Simulation summary

ordered HfSi0.5Ge0.5 in Pmn21 by HISS -> longitudinal wave velocity of the polycrystalline aggregate 5.101 km s⁻¹, isotropic aggregate V_S 2.955 km s⁻¹, θ_D^el 377.0 K